Q: What does HSE06-D3(BJ) give for the band of the Si-O stretch of OH bonded to Si (mixed with the motion of the slab's own bonds; the lower in wavenumber of 2 such; one mode per cell) at the reacting site before the step O-HfCl3* + H2O2 → O-HfCl2(OOH)* + HCl (earlier: HfCl4 binds at O-H and loses Cl as HCl) on hydroxylated α-cristobalite SiO2(101) (single silanols, 4.9 OH/nm²) (computational cell 1.6 nm² in area) (remark: such values missed their lab check in r2SCAN+rVV10)?
A: The wave number (harmonic) is 944 1/cm.